First-principles data

With r2SCAN+rVV10, we obtain for perovskite SrTiO3 with 4 Sr replaced by Ca and 4 Ti by Zr in a supercell of 8 formula units (single SQS, zero stress, space group P1) (remark: not checked against measurements) a mean Zr–X distance (X = bonded atom) of 2.080 Å, a minimum bond length around Zr of 2.045 Å, an effective co-ordination number of zirconium of 6, a maximum Zr displacement from the ideal position of 0.06 Å and a maximum O displacement from the ideal position of 0.73 Å.